{"compound": "Ag2CdSnSTe3", "space_group": "Cc", "method": "PET-OMAD-S (machine-learned potential)", "energy of formation [eV per atom]": -0.18}